Calculated properties

C on the As site (C_As) in AlAsIn3N3 [Pm, no. 6] (substitution level 1/4) was studied in DFT (LDA) (remark: doubtful: it includes the strain energy of another functional's geometry), where its substitutional energy equals 0.50 eV.
C on the P site (C_P) (site 1 of 3) in As3NbP3Ta5 [P3m1, no. 156] (substitution level 1/9) was studied in DFT-PBEsol, where its substitutional energy equals 2.31 eV.
Within r2SCAN+D3(BJ), Ta on the Nb site (Ta_Nb) in Al11NbTi4 [P4mm, no. 99] (substitution level 1/4) is found to have a substitutional energy of 0.24 eV.
Within DFT (r2SCAN), Cu on the Zn site (Cu_Zn) in Al3Sc2Zn [P63/mmc, no. 194] (substitution level 1/6) is found to have a substitutional energy of -0.11 eV.
Sb substituting for As (site 3 of 4) in In3GaP2As2 [R3m] (1 in 12) was studied in PET-OMat-S (machine-learned potential), where its substitutional energy equals 0.62 eV.
Within DFT-PBEsol, Ni on the Si site (Ni_Si) in CoRhSi2Sr [I-4m2, no. 119] (substitution level 1/10) is found to have a substitutional energy of 2.21 eV.
Within DFT (LDA), Cd on the Ag site (Cd_Ag) in AgCLa2Ru [P4/mmm, no. 123] (substitution level 1/6) (remark: doubtful: it includes the strain energy of another functional's geometry) is found to have a substitutional energy of -0.18 eV.
Pd substituting for Ni (5-fold site) in SrNi2Ga2 [Cmme] (1 in 12) was studied in DFT (r2SCAN), where its substitutional energy equals -0.99 eV.